Crystal & Space group & Theory & Remark & Result & measured \\
\hline
Bi$_2$NiO$_6$ & P4$_2$/mnm, tetragonal & Boltzmann equation in r2SCAN+U & without scattering by spins & lattice thermal conductivity anisotropy κ$_{max}$/κ$_{min}$ at 300 K (r2SCAN+U, BTE) 1.05; lattice thermal conductivity along the least conductive direction at 300 K (BTE, r2SCAN+U) 10.72 W/m-K; Tr(κ$_{ph}$)/3 at 300 K from the phonon Boltzmann equation at the r2SCAN+U level 10.89 W/m-K; average κ$_{lat}$ (r2SCAN+U, 300 K, grain size 50 nm) 5.4 W/m-K & - \\
NiO$_6$Si$_2$Zn & C2/c, monoclinic & Boltzmann equation in r2SCAN+U & without scattering by spins & lattice thermal conductivity anisotropy κ$_{max}$/κ$_{min}$ at 300 K (r2SCAN+U, BTE) 1.96; lattice thermal conductivity along the least conductive direction at 300 K (BTE, r2SCAN+U) 5.49 W/m-K; Tr(κ$_{ph}$)/3 at 300 K from the phonon Boltzmann equation at the r2SCAN+U level 7.27 W/m-K; average κ$_{lat}$ (r2SCAN+U, 300 K, grain size 50 nm) 4.1 W/m-K & - \\
B$_4$CuO$_7$ & Cmcm, orthorhombic & Boltzmann equation in r2SCAN+U & without scattering by spins & lattice thermal conductivity anisotropy κ$_{max}$/κ$_{min}$ at 300 K (r2SCAN+U, BTE) 1.49; lattice thermal conductivity along the least conductive direction at 300 K (BTE, r2SCAN+U) 22.80 W/m-K; isotropically averaged lattice contribution to the thermal conductivity at 300 K (DFT+U, r2SCAN functional) 28.1 W/m-K & - \\
LaMnSbO6 & P312 & Boltzmann equation in r2SCAN+U & without scattering by spins & lattice thermal conductivity anisotropy κ$_{max}$/κ$_{min}$ at 300 K (r2SCAN+U, BTE) 1.28; lattice thermal conductivity along the least conductive direction at 300 K (BTE, r2SCAN+U) 7.19 W/m-K; Tr(κ$_{ph}$)/3 at 300 K from the phonon Boltzmann equation at the r2SCAN+U level 8.54 W/m-K & - \\
Co$_2$FeO$_4$ & Imma, orthorhombic & Boltzmann equation in r2SCAN+U & without scattering by spins & lattice thermal conductivity anisotropy κ$_{max}$/κ$_{min}$ at 300 K (r2SCAN+U, BTE) 1.05; lattice thermal conductivity along the least conductive direction at 300 K (BTE, r2SCAN+U) 31.10 W/m-K; isotropically averaged lattice contribution to the thermal conductivity at 300 K (DFT+U, r2SCAN functional) 31.7 W/m-K & - \\
chrysoberyl-type BeCr$_2$O$_4$ & - & Boltzmann equation in r2SCAN+U & without scattering by spins & lattice thermal conductivity anisotropy κ$_{max}$/κ$_{min}$ at 300 K (r2SCAN+U, BTE) 1.31; lattice thermal conductivity along the least conductive direction at 300 K (BTE, r2SCAN+U) 40.55 W/m-K; isotropically averaged lattice contribution to the thermal conductivity at 300 K (DFT+U, r2SCAN functional) 47.72 W/m-K & - \\
Cu$_2$NiO$_5$Si & C2/m, monoclinic & Boltzmann equation in r2SCAN+U & without scattering by spins & lattice thermal conductivity anisotropy κ$_{max}$/κ$_{min}$ at 300 K (r2SCAN+U, BTE) 2.50; lattice thermal conductivity along the least conductive direction at 300 K (BTE, r2SCAN+U) 4.40 W/m-K; Tr(κ$_{ph}$)/3 at 300 K from the phonon Boltzmann equation at the r2SCAN+U level 7.07 W/m-K & - \\
MoO$_5$P & Cc, monoclinic & Boltzmann equation in r2SCAN+U & without scattering by spins & lattice thermal conductivity anisotropy κ$_{max}$/κ$_{min}$ at 300 K (r2SCAN+U, BTE) 2.21; lattice thermal conductivity along the least conductive direction at 300 K (BTE, r2SCAN+U) 3.30 W/m-K; Tr(κ$_{ph}$)/3 at 300 K from the phonon Boltzmann equation at the r2SCAN+U level 5.11 W/m-K & - \\
CuGeO$_3$ & R-3, rhombohedral & Boltzmann equation in r2SCAN+U & without scattering by spins & lattice thermal conductivity anisotropy κ$_{max}$/κ$_{min}$ at 300 K (r2SCAN+U, BTE) 1.25; smallest principal value of the r2SCAN+U lattice thermal conductivity tensor at 300 K 3.04 W/m-K; Tr(κ$_{ph}$)/3 at 300 K from the phonon Boltzmann equation at the r2SCAN+U level 3.30 W/m-K & - \\
Cr$_2$Li$_3$O$_6$V & C2/m, monoclinic & Boltzmann equation in r2SCAN+U & without scattering by spins & lattice thermal conductivity anisotropy κ$_{max}$/κ$_{min}$ at 300 K (r2SCAN+U, BTE) 2.56; lattice thermal conductivity along the least conductive direction at 300 K (BTE, r2SCAN+U) 6.26 W/m-K; isotropically averaged lattice contribution to the thermal conductivity at 300 K (DFT+U, r2SCAN functional) 11.87 W/m-K & - \\
GdVO4 & I41/amd & Boltzmann equation in r2SCAN+U & without scattering by spins & lattice thermal conductivity anisotropy κ$_{max}$/κ$_{min}$ at 300 K (r2SCAN+U, BTE) 1.23; lattice thermal conductivity along the least conductive direction at 300 K (BTE, r2SCAN+U) 7.47 W/m-K; Tr(κ$_{ph}$)/3 at 300 K from the phonon Boltzmann equation at the r2SCAN+U level 8.04 W/m-K; average κ$_{lat}$ (r2SCAN+U, 300 K, grain size 20 nm) 3.4 W/m-K & thermal conductivity = 9.9 W/(m K) (zircon, single crystal, along a, 300 K, undoped) \\
CrF$_5$Mn & C2/c, monoclinic & Boltzmann equation in r2SCAN+U & without scattering by spins & lattice thermal conductivity anisotropy κ$_{max}$/κ$_{min}$ at 300 K (r2SCAN+U, BTE) 2.05; lattice thermal conductivity along the least conductive direction at 300 K (BTE, r2SCAN+U) 1.30 W/m-K; isotropically averaged lattice contribution to the thermal conductivity at 300 K (DFT+U, r2SCAN functional) 2.04 W/m-K & - \\
Ag$_2$CuFeO$_4$ & P2/m, monoclinic & Boltzmann equation in r2SCAN+U & without scattering by spins & lattice thermal conductivity anisotropy κ$_{max}$/κ$_{min}$ at 300 K (r2SCAN+U, BTE) 1.83; lattice thermal conductivity along the least conductive direction at 300 K (BTE, r2SCAN+U) 17.05 W/m-K; isotropically averaged lattice contribution to the thermal conductivity at 300 K (DFT+U, r2SCAN functional) 21.88 W/m-K & - \\
Cr2TeO6 & P42/mnm & Boltzmann equation in r2SCAN+U & without scattering by spins & lattice thermal conductivity anisotropy κ$_{max}$/κ$_{min}$ at 300 K (r2SCAN+U, BTE) 1.33; lattice thermal conductivity along the least conductive direction at 300 K (BTE, r2SCAN+U) 38.51 W/m-K; isotropically averaged lattice contribution to the thermal conductivity at 300 K (DFT+U, r2SCAN functional) 42.7 W/m-K & - \\
Mn$_6$O$_{23}$Sr$_{12}$ & P-1, triclinic & Boltzmann equation in r2SCAN+U & without scattering by spins & lattice thermal conductivity anisotropy κ$_{max}$/κ$_{min}$ at 300 K (r2SCAN+U, BTE) 1.29; lattice thermal conductivity along the least conductive direction at 300 K (BTE, r2SCAN+U) 5.14 W/m-K; isotropically averaged lattice contribution to the thermal conductivity at 300 K (DFT+U, r2SCAN functional) 5.84 W/m-K & - \\
MgV4O10 & P-1 & Boltzmann equation in r2SCAN+U & without scattering by spins & lattice thermal conductivity anisotropy κ$_{max}$/κ$_{min}$ at 300 K (r2SCAN+U, BTE) 1.52; lattice thermal conductivity along the least conductive direction at 300 K (BTE, r2SCAN+U) 6.98 W/m-K; isotropically averaged lattice contribution to the thermal conductivity at 300 K (DFT+U, r2SCAN functional) 9.00 W/m-K & - \\
Ni$_4$O$_{12}$P$_3$ & I-42d, tetragonal & Boltzmann equation in r2SCAN+U & without scattering by electrons or spins; metallic, and in good metals electrons carry most of the heat; the lattice part leaves out scattering by electrons, so may be too high & lattice thermal conductivity anisotropy κ$_{max}$/κ$_{min}$ at 300 K (r2SCAN+U, BTE) 1.57; lattice thermal conductivity along the least conductive direction at 300 K (BTE, r2SCAN+U) 4.56 W/m-K; Tr(κ$_{ph}$)/3 at 300 K from the phonon Boltzmann equation at the r2SCAN+U level 6.30 W/m-K; average κ$_{lat}$ (r2SCAN+U, 300 K, grain size 20 nm) 2.56 W/m-K & - \\
CoFe$_4$O$_8$Zn & F-43m, cubic & Boltzmann equation in r2SCAN+U & without scattering by spins & lattice thermal conductivity anisotropy κ$_{max}$/κ$_{min}$ at 300 K (r2SCAN+U, BTE) 1.00; lattice thermal conductivity along the least conductive direction at 300 K (BTE, r2SCAN+U) 21.34 W/m-K; Tr(κ$_{ph}$)/3 at 300 K from the phonon Boltzmann equation at the r2SCAN+U level 21.34 W/m-K & - \\
triclinic NiO$_6$V$_2$ & - & Boltzmann equation in r2SCAN+U & without scattering by spins & lattice thermal conductivity anisotropy κ$_{max}$/κ$_{min}$ at 300 K (r2SCAN+U, BTE) 1.47; lattice thermal conductivity along the least conductive direction at 300 K (BTE, r2SCAN+U) 4.65 W/m-K; isotropically averaged lattice contribution to the thermal conductivity at 300 K (DFT+U, r2SCAN functional) 5.80 W/m-K & - \\
Li4Co3Ti3Nb2O16 & Cm & Boltzmann equation in r2SCAN+U & without scattering by spins & lattice thermal conductivity anisotropy κ$_{max}$/κ$_{min}$ at 300 K (r2SCAN+U, BTE) 1.52; lattice thermal conductivity along the least conductive direction at 300 K (BTE, r2SCAN+U) 2.55 W/m-K; Tr(κ$_{ph}$)/3 at 300 K from the phonon Boltzmann equation at the r2SCAN+U level 3.15 W/m-K; average κ$_{lat}$ (r2SCAN+U, 300 K, grain size 50 nm) 2.2 W/m-K & - \\
Cu2NiO3 & Pmmn & Boltzmann equation in r2SCAN+U & without scattering by spins & lattice thermal conductivity anisotropy κ$_{max}$/κ$_{min}$ at 300 K (r2SCAN+U, BTE) 1.64; lattice thermal conductivity along the least conductive direction at 300 K (BTE, r2SCAN+U) 14.59 W/m-K; Tr(κ$_{ph}$)/3 at 300 K from the phonon Boltzmann equation at the r2SCAN+U level 19.45 W/m-K & - \\
CuMnO$_2$ & C2/m, monoclinic & Boltzmann equation in r2SCAN+U & without scattering by spins & lattice thermal conductivity anisotropy κ$_{max}$/κ$_{min}$ at 300 K (r2SCAN+U, BTE) 3.05; lattice thermal conductivity along the least conductive direction at 300 K (BTE, r2SCAN+U) 10.23 W/m-K; Tr(κ$_{ph}$)/3 at 300 K from the phonon Boltzmann equation at the r2SCAN+U level 23.36 W/m-K & - \\
NiO$_6$Sb$_2$Tc & C2/c, monoclinic & Boltzmann equation in r2SCAN+U & without scattering by spins & lattice thermal conductivity anisotropy κ$_{max}$/κ$_{min}$ at 300 K (r2SCAN+U, BTE) 1.28; lattice thermal conductivity along the least conductive direction at 300 K (BTE, r2SCAN+U) 4.28 W/m-K; isotropically averaged lattice contribution to the thermal conductivity at 300 K (DFT+U, r2SCAN functional) 4.76 W/m-K & - \\
1T-Li$_2$NiO$_2$ & - & Boltzmann equation in r2SCAN+U & without scattering by spins & lattice thermal conductivity anisotropy κ$_{max}$/κ$_{min}$ at 300 K (r2SCAN+U, BTE) 1.48; lattice thermal conductivity along the least conductive direction at 300 K (BTE, r2SCAN+U) 9.46 W/m-K; Tr(κ$_{ph}$)/3 at 300 K from the phonon Boltzmann equation at the r2SCAN+U level 12.47 W/m-K; average κ$_{lat}$ (r2SCAN+U, 300 K, grain size 50 nm) 7.2 W/m-K & - \\